Simulation summary

* ordered W0.75Mo0.25O3 (Pmm2, no. 25), +1% biaxial strain in the (010) plane: PBEsol (remark: doubtful) me* 0.23 mₑ
* Sn2TeO5 (P-421c): HSE06 E_form -0.96 eV per atom
* VNb2CN2 (P-3m1, no. 164): r2SCAN (remark: doubtful: a missing or small moment may come from starting with too little spin, or none) average DOS within approximately ±0.2 eV of the Fermi level 0.592 states/eV per atom
* calcium tin oxide (CaSnO3) (P4/mbm, no. 127): HSE06+BSE reflectance at 589 nm 11.39 %, refractive index at 589 nm 2.019
* orthorhombic iron disilicide, +3% biaxial strain in the (100) plane: GLLB-SC me* 4.06 mₑ
* CsTiI3 (P63/mmc, no. 194), +2% biaxial strain in the (10-10) plane: MS-PBEl theoretical electronic band gap 0.00 eV
* WRu6Ti5 (Cmmm, no. 65), on the lattice of WRu6Al5: r2SCAN average DOS within approximately ±0.4 eV of the Fermi level 0.552 states/eV per atom, G_VRH 140.8 GPa, VRH Young's modulus 368.6 GPa, Poisson's ratio from the Hill-averaged bulk and shear moduli 0.309, longitudinal acoustic velocity (polycrystalline average) 6.958 km s⁻¹, transverse wave speed cT in a polycrystalline solid 3.657 km s⁻¹
* Sb2B3N3P2 (R3m): r²SCAN+rVV10 average volume per atom 12.0 A^3/atom